DFT results

Crystal & Space group & Method & Result \\
\hline
Mg$_2$Co$_2$In & P4/mbm, #127 & r2SCAN & maximum spin moment within an atomic sphere 1.51 μB; energy of the lowest competing magnetic order relative to the lowest altermagnetic order -139 meV per magnetic atom \\
La$_4$InBi & C2/c, #15 & r2SCAN & d$_{NN}$(La–La) 3.14 Å; d$_{NN}$(In–In) 3.24 Å; nearest-neighbour bond length d(La–In) 3.35 Å; nearest-neighbour bond length d(La–Bi) 3.42 Å \\
Ca$_3$Mg$_2$Ni$_{13}$ & R-3m, #166 & r2SCAN & ⟨q$_{Bader}$⟩(Ca) 1.28 e; ⟨q$_{Bader}$⟩(Mg) 1.56 e; ⟨q$_{Bader}$⟩(Ni) -0.53 e \\
Cr3N2 & R-3c & r2SCAN & interband contribution to ε$_2$ at 0.5 eV 58; interband contribution to ε$_2$ at 0.75 eV 37; interband contribution to ε$_2$ at 1 eV 30; interband contribution to ε$_2$ at 1.25 eV 27; interband contribution to ε$_2$ at 1.5 eV 29; interband contribution to ε$_2$ at 2 eV 23 \\